Calculated properties

BaIr₄Sn₆ in I4̄2m, no. 121 was studied in DFT-r2SCAN (remark: metallic, and in good metals electrons carry most of the heat), where its ratio of bulk modulus to shear modulus equals 2.41, its longitudinal wave velocity equals 4.18 km/s, its transverse acoustic velocity equals 2.16 km/s, its mean acoustic wave velocity equals 2.42 km/s, its Debye characteristic temperature equals 256 K and its κ_ph,min equals 0.60 W/m·K.

ZrRh₂Ir in P4/mmm, no. 123 was studied in DFT-r2SCAN, where its shortest Rh–Rh bond length equals 2.78 Å and its nearest-neighbour Zr–Ir distance equals 2.78 Å.

Within r2SCAN+rVV10, bismuth(III) fluoride in Cmcm, no. 63 is found to have a mean Bi Bader volume of 16.1 Å³ and a mean F Bader volume of 11.8 Å³.

La2MgMnO6 in R-3 was studied in r2SCAN+U, where its maximum sphere-projected spin moment equals 2.57 μB.